Cr4FeMgO8 (space group F-43m)
functional: G₀W₀@HSE06
smallest direct QP gap between same-spin bands from one-shot GW on HSE06: 3.28 eV
CBM spin splitting ΔE_CBM (G₀W₀/HSE06): 0.23 eV
G₀W₀(HSE06) fundamental gap: 3.28 eV
valence band edge spin splitting (HSE06+G0W0): 1.76 eV

La3BeCrS7 (space group P63)
functional: r²SCAN
mean atomic volume: 22 Å³/atom